[RPBE//r²SCAN+rVV10] fluorinated (-111)-oriented slab of monoclinic ZrO2 with 18.0 × 10¹⁴ fluorine atoms per cm², reaction Zr(PEt3)2* + 4 F* → Zr vacancy + ZrF4(PEt3)2(g) at a top Zr atom (originally bonded to 6 F; already out on the surface, 6.4 Å from its lattice site), surface: rebuilt, cell area: 1.33 nm² (remark: not checked against measurements; crowded by its periodic images; the surface has many rebuilt forms, and lower ones may exist; the surface is metastable, as it has a lower form): desorption energy of the volatile etch product = 0.69 eV
[ωB97M-V//r²SCAN+rVV10] ScF3(100) (5-fold-coordinated site), reaction Sc(OiPr)2* + F* → Sc vacancy + ScF(OiPr)2(g) at a top Sc atom (originally bonded to 5 F), A = 1.62 nm² per surface cell (remark: not checked against measurements; a state may be metastable; includes a rearrangement of the surface; the vacancy's form may be peculiar to r2SCAN+rVV10): desorption energy of the volatile etch product = 5.81 eV
[ωB97M-V//r²SCAN+rVV10] α-AlF3(01-12) at its sixfold site, reaction Al(acnac)* + 2 F* → Al vacancy + AlF2(acnac)(g) (acnac = 4-iminopent-2-en-2-olate) at a top Al atom (originally bonded to 6 F), 1.92 nm² cell (remark: not checked against measurements): desorption energy of the volatile etch product = 5.56 eV
[ωB97M-V//r²SCAN+rVV10] β-ZrF4(100) with one added ZrF4 unit, reaction Zr(OiPr)3* + F* → ZrF(OiPr)3(g) at the added Zr atom (originally bonded to 6 F), A = 1.54 nm² per surface cell (remark: not checked against measurements): desorption energy of the volatile etch product = 2.86 eV
[rev-vdW-DF2//r²SCAN+rVV10] BaF2(111) slab, reaction Ba(NMe2)2* → Ba vacancy + Ba(NMe2)2(g) at a top Ba atom (originally bonded to 7 F), A = 1.48 nm² per surface cell (remark: not checked against measurements): desorption energy of the volatile etch product = 4.45 eV
[rev-vdW-DF2//r²SCAN+rVV10] LaCl3(10-10) slab, reaction La(NMe3)* + 3 Cl* → La vacancy + LaCl3(NMe3)(g) at a top La atom (originally bonded to 8 Cl), A = 1.96 nm² per surface cell (remark: not checked against measurements): desorption energy of the volatile etch product = 4.02 eV
[ωB97M-V//r²SCAN+rVV10] ZnF2(110) with one added ZnF2 unit, reaction Zn(OCH3)* + F* → ZnF(OCH3)(g) at the added Zn atom (originally bonded to 5 F), A = 1.65 nm² per surface cell (remark: not checked against measurements): desorption energy of the volatile etch product = 2.71 eV
[r²SCAN+rVV10] NiF2(110) slab, reaction Ni(hfac)2* → Ni vacancy + Ni(hfac)2(g) at a top Ni atom (originally bonded to 5 F), A = 1.20 nm² per surface cell (remark: not checked against measurements; a structure isn't fully relaxed; another spin state is close in energy; crowded by its periodic images): desorption energy of the volatile etch product = 4.27 eV
[HSE06-D3(BJ)//r²SCAN+rVV10] bare bixbyite Y2O3(111), reaction Y(tfac)3* + 3 H* (on O) → Y vacancy holding 3 H + Y(tfac)3(g) (tfac = trifluoroacetylacetonate) at a top Y atom (originally bonded to 5 O), 1.94 nm² cell (remark: not checked against measurements; a state may be metastable): desorption energy of the volatile etch product = 5.82 eV
[r²SCAN+rVV10] CoCl2(10-14) with one added CoCl2 unit, reaction Co(C2H5)2* → Co(C2H5)2(g) at the added Co atom (originally bonded to 4 Cl), 1.49 nm² cell (remark: not checked against measurements; another spin state is close in energy): desorption energy of the volatile etch product = 1.97 eV
[rev-vdW-DF2//r²SCAN+rVV10] β-ZrF4(100), reaction Zr(CF3COO)2* + 2 F* → Zr vacancy + ZrF2(CF3COO)2(g) at a top Zr atom (originally bonded to 6 F), 1.54 nm² cell (remark: not checked against measurements): desorption energy of the volatile etch product = 3.25 eV
[HSE06-D3(BJ)//r²SCAN+rVV10] MnCl2(10-14) slab, reaction Mn(PF3)* + 2 Cl* → Mn vacancy + MnCl2(PF3)(g) at a top Mn atom (originally bonded to 5 Cl), A = 1.58 nm² per surface cell (remark: not checked against measurements): desorption energy of the volatile etch product = 3.15 eV
[rev-vdW-DF2//r²SCAN+rVV10] CuCl(110) slab, reaction Cu(dmae)* → Cu vacancy + Cu(dmae)(g) (dmae = 2-dimethylaminoethoxide) at a top Cu atom (originally bonded to 3 Cl), A = 1.60 nm² per surface cell (remark: not checked against measurements; the whole slab distorted, so it may not be the real surface): desorption energy of the volatile etch product = 3.10 eV
[HSE06-D3(BJ)//r²SCAN+rVV10] fluorinated (111)-oriented slab of bixbyite In2O3 with 3.4 × 10¹⁴ fluorine atoms per cm², reaction In(PEt3)* + 3 F* → In vacancy + InF3(PEt3)(g) at a top In atom (originally bonded to 3 O and 3 F), A = 1.78 nm² per surface cell (remark: not checked against measurements; a state may be metastable): desorption energy of the volatile etch product = 5.66 eV
[HSE06-D3(BJ)//r²SCAN+rVV10] LiF(100) slab, reaction Li(CH3COO)* → Li vacancy + Li(CH3COO)(g) at a top Li atom (originally bonded to 5 F), A = 1.18 nm² per surface cell (remark: not checked against measurements): desorption energy of the volatile etch product = 3.37 eV
[RPBE//r²SCAN+rVV10] HfF4(100) with one added HfF4 unit, reaction Hf(OCH3)* + 3 F* → HfF3(OCH3)(g) at the added Hf atom (originally bonded to 6 F), A = 1.52 nm² per surface cell (remark: not checked against measurements): desorption energy of the volatile etch product = -0.56 eV
[rev-vdW-DF2//r²SCAN+rVV10] CuBr(110) slab, reaction Cu(NH3)* + Br* → Cu vacancy + CuBr(NH3)(g) at a top Cu atom (originally bonded to 3 Br), A = 1.78 nm² per surface cell (remark: not checked against measurements; the whole slab distorted, so it may not be the real surface): desorption energy of the volatile etch product = 1.45 eV
[RPBE//r²SCAN+rVV10] InF3(01-12) slab, reaction In(OiPr)2* + F* → In vacancy + InF(OiPr)2(g) at a top In atom (originally bonded to 6 F), A = 1.17 nm² per surface cell (remark: not checked against measurements; a state may be metastable): desorption energy of the volatile etch product = 2.51 eV
[r²SCAN+rVV10] bare CoO(100), reaction CoCl2(py)2* + 2 H* (on O) → Co vacancy holding 2 H + CoCl2(py)2(g) (py = pyridine) at a top Co atom (originally bonded to 5 O), 1.42 nm² cell (remark: not checked against measurements; a state may be metastable; a structure isn't fully relaxed): desorption energy of the volatile etch product = 2.55 eV
[rev-vdW-DF2//r²SCAN+rVV10] amorphous HfOF2, reaction HfH3* + F* → Hf vacancy + HfH3F(g) at a top Hf atom (originally bonded to 6 F), 1.39 nm² cell (remark: not checked against measurements; one site of one small amorphous model): desorption energy of the volatile etch product = 3.49 eV
[r²SCAN+rVV10] Ni(111) with an adatom, reaction Ni(HCOO)2* → Ni(HCOO)2(g) at the added Ni atom (originally bonded to 3 Ni), A = 1.30 nm² per surface cell (remark: not checked against measurements; a state may be metastable; another spin state is close in energy): desorption energy of the volatile etch product = 3.19 eV
[r²SCAN+rVV10] adsorbate-free rutile-type SnO2(110), reaction Sn(CF3COO)4* + 4 H* (on O) → Sn vacancy holding 4 H + Sn(CF3COO)4(g) at a top Sn atom (originally bonded to 5 O), A = 1.29 nm² per surface cell (remark: not checked against measurements; a state may be metastable; crowded by its periodic images; sensitive to the slab's thickness): desorption energy of the volatile etch product = 4.10 eV
[RPBE//r²SCAN+rVV10] β-Ga2O3 (010), clean surface, reaction GaCl3(en)* + 3 H* (on O) → Ga vacancy holding 3 H + GaCl3(en)(g) (en = ethylenediamine) at a top Ga atom (originally bonded to 3 O), A = 1.37 nm² per surface cell (remark: not checked against measurements; a state may be metastable; the surface is metastable, as it has a lower form): desorption energy of the volatile etch product = 1.48 eV
[rev-vdW-DF2//r²SCAN+rVV10] CrF3(01-12) (5-fold-coordinated site), reaction Cr(acac)3* → Cr vacancy + Cr(acac)3(g) at a top Cr atom (originally bonded to 5 F), A = 1.27 nm² per surface cell (remark: not checked against measurements; a state may be metastable; crowded by its periodic images; includes a rearrangement of the surface; its electronic state is in doubt): desorption energy of the volatile etch product = 2.92 eV
[ωB97M-V//r²SCAN+rVV10] PbF2(111) in the β phase, reaction PbBr2* → Pb vacancy + PbBr2(g) at a top Pb atom (originally bonded to 7 F), A = 1.35 nm² per surface cell (remark: not checked against measurements; may include a rearrangement of the surface; the vacancy's form may be peculiar to r2SCAN+rVV10): desorption energy of the volatile etch product = 2.97 eV
[HSE06-D3(BJ)//r²SCAN+rVV10] FeF3(01-12) (5-fold-coordinated site), reaction FeCl3* → Fe vacancy + FeCl3(g) at a top Fe atom (originally bonded to 5 F), A = 1.33 nm² per surface cell (remark: not checked against measurements; a state may be metastable): desorption energy of the volatile etch product = 2.32 eV
[ωB97M-V//r²SCAN+rVV10] clean α-Al2O3(0001), reaction AlCl3(THF)2* + 3 H* (on O) → Al vacancy holding 3 H + AlCl3(THF)2(g) at a top Al atom (originally bonded to 3 O), A = 1.37 nm² per surface cell (remark: not checked against measurements; a state may be metastable; crowded by its periodic images): desorption energy of the volatile etch product = 2.97 eV
[rev-vdW-DF2//r²SCAN+rVV10] SrF2(111), reaction Sr(NH2)2* → Sr vacancy + Sr(NH2)2(g) at a top Sr atom (originally bonded to 7 F), 1.29 nm² cell (remark: not checked against measurements): desorption energy of the volatile etch product = 5.58 eV
[r²SCAN+rVV10] CdF2(111), reaction Cd(NMe2)2* → Cd vacancy + Cd(NMe2)2(g) at a top Cd atom (originally bonded to 7 F), 1.50 nm² cell (remark: not checked against measurements; a state may be metastable): desorption energy of the volatile etch product = 3.98 eV
[ωB97M-V//r²SCAN+rVV10] GaF3(01-12) with one added GaF3 unit, reaction GaBr* + 2 F* → GaF2Br(g) at the added Ga atom (originally bonded to 6 F), 2.01 nm² cell (remark: not checked against measurements): desorption energy of the volatile etch product = 2.71 eV
[rev-vdW-DF2//r²SCAN+rVV10] LaF3(0001) slab, reaction La(acnac)3* → La vacancy + La(acnac)3(g) (acnac = 4-iminopent-2-en-2-olate) at a top La atom (originally bonded to 9 F), A = 1.33 nm² per surface cell (remark: not checked against measurements; a state may be metastable; crowded by its periodic images): desorption energy of the volatile etch product = 3.71 eV
[r²SCAN+rVV10] SnF4(001) slab, reaction Sn(PEt3)* + 4 F* → Sn vacancy + SnF4(PEt3)(g) at a top Sn atom (originally bonded to 6 F), A = 1.65 nm² per surface cell (remark: not checked against measurements; a state may be metastable): desorption energy of the volatile etch product = 5.61 eV